Computed values

We ran PBEsol on r2SCAN+rVV10 geometries on the 180° domain wall on (11-20) in wurtzite Al0.667Yb0.333N (the armchair inversion boundary, one random arrangement of 240 sites) (remark: not checked against measurements) and found that its wall energy is 213 mJ/m².

We ran rev-vdW-DF2 on conversion of the ring species cyclo[C(CHC)CH(O)CHCHCHCH]* to cyclo[C(CHC)CH(O)CCHCHCH]* with release of H* onto Ru(10-15) (remark: not checked against measurements) and found that its reaction energy E_rxn, non-interacting separate adsorbates is 0.48 eV.